| formula | symmetry | system | method | remark | result |
|---|---|---|---|---|---|
| SnInTi6 | Pmm2 | 1 + 1 superlattice | DFT (PBEsol) | - | enthalpy of formation -0.26 eV/atom |
| VTiB2 | P21/c | 2 + 2 superlattice | MACE-MPA-0 (machine-learned potential) | - | average volume per atom 9.7 Å3/atom |
| ZnMgSr2P2F2 | P21/m | 2 + 2 superlattice | hybrid DFT (HSE06) | - | average bond length from Mg to its 4 closest atoms 2.551 Å; average bond length from Zn to its 4 closest atoms 2.515 Å |
| Co3Ta | I4/mmm | - | DFT (r2SCAN) | doubtful: it includes the strain energy of another functional's geometry | enthalpy of formation -0.01 eV/atom |
| ZnAg2BaGe | Imm2 | - | DFT (r2SCAN) | - | average volume per atom 23.2 Å3/atom |
| Rb6TeSe5 | P31m | - | mBJ | - | optical transition energy (median) 7.276 eV |
| BiAgPdBaSb | P4/nmm | 1 + 1 superlattice | PET-MAD-S 1.6 (machine-learned potential) | - | enthalpy of formation -0.70 eV/atom |
| NiCoPdPt3Si3Ge3 | Pm | 1 + 1 superlattice | DFT (PBEsol) | - | average volume per atom 14.0 Å3/atom |
| NiLa | P63/mmc | - | AM05 | - | density of states within about 0.4 eV of the Fermi energy 0.945 states/eV per atom |
| Ag2LuYTe4 | P-3m1 | 1 + 1 superlattice | PET-OMat-S (machine-learned potential) | - | elastic modulus C44 11.71 GPa; Poisson's ratio ν_H in the Hill approximation 0.354; speed of sound (longitudinal, polycrystalline) 3.014 km s⁻¹; polycrystalline shear wave velocity 1.433 km s⁻¹; elastic Debye temperature θ_D 157.0 K |
| CoNbSi | F-43m | - | DFT (PBEsol) | - | Poisson's ratio ν_H in the Hill approximation 0.270; speed of sound (longitudinal, polycrystalline) 7.234 km s⁻¹; polycrystalline shear wave velocity 4.062 km s⁻¹; elastic Debye temperature θ_D 553.1 K |
| Hg2SeS | P-4m2 | 2 + 2 superlattice | DFT (r2SCAN) | - | average volume per atom 27.9 Å3/atom |